First-principles data

## filled skutterudite NaFe4Sb12, neutral V(Fe), calculated in a cell of 34 atoms
PBEsol results
mean outward shift of the defect site's first shell of neighbours: 0.025 Å
largest shift of a host atom: 0.072 Å

## MoAlB MAB phase (Cmcm, no. 63), neutral V(Mo), calculated in a cell of 30 atoms
r²SCAN results
remark: doubtful: the result may have an error that comes from the set-up or the analysis
mean outward shift of the defect site's first shell of neighbours: -0.041 Å

## In4Ga2As5Sb (P3m1, no. 156), neutral Sb(As) (site 1 of 5), calculated in a cell of 36 atoms
PBE results
mean outward shift of the defect site's first shell of neighbours: 0.129 Å
largest shift of a host atom: 0.139 Å

## AuGa8Sb (C2), neutral Sb-on-Ga antisite (7-fold site), 30-atom cell
PBE results
mean outward shift of the defect site's first shell of neighbours: 0.150 Å
largest shift of a host atom: 0.409 Å

## LaGdH6 (R-3m, no. 166), neutral La(Gd), calculated in a cell of 32 atoms
PBE results
mean outward shift of the defect site's first shell of neighbours: 0.077 Å
largest shift of a host atom: 0.086 Å

## Sc3InN4 (I4/mmm, no. 139), neutral V(N) (next to 2 In and 4 Sc), calculated in a cell of 32 atoms
PBEsol results
mean outward shift of the defect site's first shell of neighbours: 0.031 Å
largest shift of a host atom: 0.178 Å

## KBa4Sb3O (I4/mcm), neutral O vacancy, 36-atom cell
r²SCAN results
mean outward shift of the defect site's first shell of neighbours: 0.311 Å
largest shift of a host atom: 0.335 Å

## Hf2Mo2C3 (R3m, no. 160), neutral V(C) (site 1 of 3), calculated in a cell of 28 atoms
r²SCAN results
mean outward shift of the defect site's first shell of neighbours: -0.050 Å
largest shift of a host atom: 0.172 Å

## HfSn2S4Se2 (P3m1, no. 156), neutral Se(Sn) (next to 3 S and 3 Se), calculated in a cell of 36 atoms
PBE+D3(BJ) results
mean outward shift of the defect site's first shell of neighbours: -0.023 Å
largest shift of a host atom: 0.041 Å

## Ag (C2/m), neutral Ag vacancy (site 1 of 2), 27-atom cell
r²SCAN results
mean outward shift of the defect site's first shell of neighbours: -0.031 Å
largest shift of a host atom: 0.034 Å

## Ti2HfCN2 (P-3m1, no. 164), neutral V(Hf), calculated in a cell of 24 atoms
LDA results
mean outward shift of the defect site's first shell of neighbours: 0.081 Å
largest shift of a host atom: 0.082 Å

## MgTaNbO6 (P-42_1m, no. 113), neutral V(Mg), calculated in a cell of 36 atoms
PBEsol results
mean outward shift of the defect site's first shell of neighbours: 0.095 Å
largest shift of a host atom: 0.146 Å